rhombohedral MgHfO3 [R-3], neutral hafnium on the magnesium site, 40-atom supercell, referenced to the pure elements / PET-OMat-S (machine-learned potential) / defect formation energy 1.5 eV
Ca2La2Ru [P4/mmm], neutral Ca-on-La antisite, 30-atom cell, from the pure elements / SOGGA (remark: doubtful: it includes the strain energy of another functional's geometry) / defect formation energy 0.2 eV
Zn5S2SeTe2 [R3m], neutral S vacancy (site 2 of 2), 40-atom cell, from the pure elements / DFT-LDA / defect formation energy 4.0 eV
rhombohedral Sc2C [R-3m], neutral vacant carbon site, Sc-rich environment, 36 atoms per supercell / r2SCAN meta-GGA / defect formation energy 0.0 eV
Pd7Cu4In [P-1], neutral Pd vacancy (site 3 of 4), 24-atom cell, from the pure elements / HSE06 hybrid DFT (remark: doubtful: it includes the strain energy of another functional's geometry) / defect formation energy 1.2 eV
hexagonal Zr5Sb3 [P63/mcm], neutral antimony on the zirconium site (5-fold site), Sb-rich environment, 48 atoms per supercell / SCAN+rVV10 (remark: doubtful: it includes the strain energy of another functional's geometry) / defect formation energy -1.7 eV
tetragonal Sc2Rh5AlB2 [P4/mbm], neutral rhodium on the aluminum site, 40-atom supercell, referenced to the pure elements / DFT (PBEsol) / defect formation energy 3.2 eV
trigonal CoTcCl6 [P-31m], neutral technetium self-interstitial, 24-atom supercell, referenced to the pure elements / rVV10 / defect formation energy 1.1 eV
Mg14AlSn [P312], neutral Mg vacancy (next to 2 Al and 10 Mg), 48-atom cell, from the pure elements / LAK (remark: doubtful: it includes the strain energy of another functional's geometry) / defect formation energy 0.8 eV
tetragonal YNb2Pd9 [P4/mmm], neutral niobium on the palladium site (site 3 of 4), 24-atom supercell, referenced to the pure elements / TM (remark: doubtful: it includes the strain energy of another functional's geometry) / defect formation energy 0.0 eV
hexagonal TaWCN [P-6m2], neutral vacant tungsten site (next to 6 C), 32-atom supercell, referenced to the pure elements / r2SCAN meta-GGA / defect formation energy 6.4 eV
tetragonal Ba2Mg4Sn3Sb [P-4m2], neutral tin self-interstitial, 40-atom supercell, referenced to the pure elements / SevenNet-l3i5 (machine-learned potential) / defect formation energy 1.5 eV